DFT results

* 4H-SiC (space group P63mc), Al on C's site, on the quasi-cubic site of C, net spin 2 μB at charge +3 and 1 μB at charge +2: DD-r2SCAN + one-dimensional multiphonon theory with HSE06 coupling (remark: the spin is unsure; the same atoms are lower as another defect; the repulsion is overstated; such values missed their lab check badly, and real capture can be far faster) hole capture cross section by direct multiphonon emission at 300 K for the defect in charge state +2 5.5e-20 cm²
* α-Al₂O₃, Sc_Al defect, net magnetization 0 μB (q = 0), 1 μB (q = -1): DD-r2SCAN + one-dimensional multiphonon theory with HSE06 coupling (remark: such values missed their lab check badly, and real capture can be far faster) direct multiphonon-emission cross section for conduction-band electron capture at 300 K, q = 0 1.8e-14 cm²
* beta-Si₃N₄, V_N–C_Si pair, 3-coordinate N site, mean N–Si bond length 1.74 Å, spin-only moments 1 μB (charge -2) and 0 μB (charge -3), charge -2 in a higher-lying local minimum: HISS + one-dimensional multiphonon theory with HSE06 coupling (remark: it has rearranged away from the named sites; the same atoms are lower as another defect; the repulsion is overstated; depends on where the coupling is taken; such values missed their lab check badly, and real capture can be far faster) direct multiphonon-emission cross section for conduction-band electron capture at 300 K, q = -2 9.3e-24 cm²
* diamond cubic Si (space group Fd-3m), Pt on Si's site next to S on Si's site, net spin 1 μB at charge -1 and 0 μB at charge -2, in a metastable form at charge -1: HSE06 + one-dimensional multiphonon theory (remark: it has rearranged away from the named sites; one charge is never the lowest (negative U); other routes probably dominate; such values missed their lab check badly, and real capture can be far faster) direct multiphonon-emission cross section for conduction-band electron capture at 300 K, q = -1 7.1e-24 cm², direct multiphonon-emission cross section for conduction-band electron capture at 450 K, q = -1 1.3e-21 cm², electron capture coefficient Cn at 300 K by direct multiphonon capture, initial charge state -1 1.5e-16 cm³/s, thermal activation energy of σn near 300 K, electron capture at q = -1 0.38 eV
* rutile TiO₂, Tc_Ti defect, net magnetization 2 μB (q = +1), 3 μB (q = 0): HSE06 + one-dimensional multiphonon theory (remark: depends on the cell's size; the host also self-traps holes; from an extrapolated curve; depends on where the coupling is taken; such values missed their lab check badly, and real capture can be far faster) hole capture cross section by direct multiphonon emission at 300 K for the defect in charge state 0 1.5e-19 cm², hole capture cross section by direct multiphonon emission at 150 K for the defect in charge state 0 1.2e-19 cm², hole capture cross section by direct multiphonon emission at 450 K for the defect in charge state 0 1.9e-19 cm², hole capture coefficient Cp at 300 K by direct multiphonon capture, initial charge state 0 1.1e-12 cm³/s, thermal activation energy of σp near 300 K, hole capture by the defect in charge state 0 0.01 eV
* hexagonal GaN, V_N–As_N pair, net magnetization 1 μB (q = 0), 0 μB (q = -1): HSE06 + one-dimensional multiphonon theory (remark: such values missed their lab check badly, and real capture can be far faster) direct multiphonon-emission cross section for conduction-band electron capture at 300 K, q = 0 4.8e-16 cm², direct multiphonon-emission cross section for conduction-band electron capture at 150 K, q = 0 6e-16 cm², direct multiphonon-emission cross section for conduction-band electron capture at 450 K, q = 0 4e-16 cm², electron capture coefficient Cn at 300 K by direct multiphonon capture, initial charge state 0 1.2e-08 cm³/s, thermal activation energy of σn near 300 K, electron capture at q = 0 -0.01 eV